DFT results

* in-layer tungsten interstitial in freestanding single-layer 2H-WS2 biaxially stretched by 2%: HSE (remark: the same atoms are lower as another defect; such values missed their lab check) donor level (+/0) above Ev 0.16 eV, donor level (+/0) below Ec 1.71 eV, (+1/0) transition level referenced to vacuum -5.86 eV
* initially bare (110) surface of rutile TiO2 after exchanging 0.9 oxygen atoms per square nanometer for 2 chlorine atoms apiece, simulation cell with a 1.15 nm² cross-section parallel to the surface: RPBE//r²SCAN+rVV10 (remark: a rebuilt layer, which a real surface needn't reach; sensitive to the slab's thickness) E_vac(modified) − E_vac(unmodified), each relative to the potential deep in the slab 0.43 eV